cubic AlCu2Sc [Fm-3m], neutral antisite copper on the aluminum sublattice (CuAl), periodic cell with 32 atoms / DFT-PBEsol / density of states within about 0.4 eV of the Fermi level 0.445 states/eV per atom
PtCo2, film, in (001) orientation,, t ≈ 11 Å, outermost Co atoms replaced with Ni / HISS (remark: doubtful: the cells may be in different spin or electronic states, so their differences needn't come from the stated change) / density of states within about 0.2 eV of the Fermi level 0.315 states/eV per atom / spin polarisation near the Fermi level -33.36 % / largest spin moment on one atom 2.343 μB